| formula | symmetry | case | theory | remark | result |
|---|---|---|---|---|---|
| CoPt3Si8 | R-3m | - | DFT (PBE) | - | theoretical density 7.799 g/cm3; mean distance to the closest neighbouring atom 2.411 Å; lattice constant a 4.009 Å; cell length c 39.88 Å; mean distance between the platinum site and the 8 closest atoms 2.501 Å |
| Sc2Co2N3Cl3 | P-6m2 | - | DFT (PBE) | not the ground state | theoretical density 3.877 g/cm3; mean distance to the closest neighbouring atom 2.162 Å; lattice constant a 3.517 Å; cell length c 14.24 Å; avg. 1NN shell distance (Co site) 2.022 Å |
| monoclinic GaSb11 | No. 8 | - | DFT (PBEsol) | - | theoretical density 6.822 g/cm3; mean distance to the closest neighbouring atom 2.873 Å; lattice constant a 18.34 Å; b lattice parameter 6.025 Å; cell length c 6.213 Å; angle β between the conventional lattice vectors a and c 92.68 ° |
| orthorhombic Pd3NiSi8 | No. 65 | - | DFT (LDA) | - | theoretical density 5.573 g/cm3; mean distance to the closest neighbouring atom 2.393 Å; lattice constant a 7.891 Å; cell length c 3.947 Å; mean distance between the palladium site and the 8 closest atoms 2.470 Å |
| monoclinic tin tetrachloride | No. 13 | - | PBE+D3(BJ) | - | theoretical density 3.180 g/cm3; lattice constant a 6.350 Å; b lattice parameter 7.261 Å; cell length c 6.219 Å; angle β between the conventional lattice vectors a and c 108.4 °; mean distance between the tin site and the 6 closest atoms 2.495 Å |
| rhombohedral Hf2ZrSiO8 | No. 160 | - | DFT (r2SCAN) | - | theoretical density 8.259 g/cm3; mean distance to the closest neighbouring atom 2.037 Å; lattice constant a 3.574 Å; cell length c 32.96 Å; mean distance between the silicon site and the 8 closest atoms 2.020 Å |
| tetragonal LaLuN2 | No. 123 | - | DFT (PBEsol) | - | theoretical density 9.005 g/cm3; mean distance to the closest neighbouring atom 2.507 Å; lattice constant a 3.545 Å; cell length c 5.016 Å; mean distance between the lutetium site and the 6 closest atoms 2.507 Å |
| triclinic Ag2ZnSiSe4 | No. 1 | - | DFT (PBE) | - | theoretical density 5.180 g/cm3; mean distance to the closest neighbouring atom 2.405 Å; lattice constant a 6.918 Å; b lattice parameter 6.939 Å; cell length c 13.58 Å |
| monoclinic In3Ag5O4 | No. 12 | - | DFT (PBEsol) | - | theoretical density 7.104 g/cm3; mean distance to the closest neighbouring atom 2.126 Å; lattice constant a 10.66 Å; b lattice parameter 6.157 Å; cell length c 8.090 Å; angle β between the conventional lattice vectors a and c 123.5 ° |
| antiperovskite Gd3AlC | - | (001) plane strained biaxially by -0.5% | DFT (PBE) | - | theoretical density 7.098 g/cm3; mean distance to the closest neighbouring atom 2.664 Å; minimum first-shell coordination distance d_min of C 2.457 Å; first-shell C bond distance (max.) 2.475 Å; strain along the (001) plane normal 0.237 % |
| V3O4 | Fd-3m | +2.4% biaxial strain in the (001) plane | DFT (PBEsol) | - | theoretical density 4.864 g/cm3; mean distance to the closest neighbouring atom 1.957 Å; first-shell V bond distance (max.) 2.044 Å; strain along the (001) plane normal -1.292 % |
| hexagonal Pd8In3Bi | No. 187 | - | DFT (PBE) | - | theoretical density 11.00 g/cm3; mean distance to the closest neighbouring atom 2.721 Å; lattice constant a 4.630 Å; cell length c 11.42 Å; avg. 1NN shell distance (Pd site) 2.960 Å |
| cubic MoNiSi | No. 216 | - | DFT (PBEsol) | - | theoretical density 7.144 g/cm3; mean distance to the closest neighbouring atom 2.398 Å; lattice constant a 5.538 Å; mean distance between the molybdenum site and the 4 closest atoms 2.398 Å |
| tetragonal NbZrTa2O8 | No. 115 | - | DFT (PBE) | - | theoretical density 8.740 g/cm3; mean distance to the closest neighbouring atom 2.129 Å; lattice constant a 3.566 Å; cell length c 10.07 Å; mean distance between the niobium site and the 4 closest atoms 2.190 Å |
| trigonal In2GaAs3 | No. 156 | - | DFT (r2SCAN) | - | theoretical density 5.452 g/cm3; mean distance to the closest neighbouring atom 2.547 Å; lattice constant a 4.218 Å; cell length c 10.36 Å; mean distance between the arsenic site and the 4 closest atoms 2.586 Å |
| orthorhombic TiTa | No. 65 | - | DFT (PBE) | - | theoretical density 10.75 g/cm3; mean distance to the closest neighbouring atom 2.841 Å; lattice constant a 3.277 Å; b lattice parameter 4.643 Å; cell length c 4.646 Å; mean distance between the tantalum site and the 14 closest atoms 3.030 Å |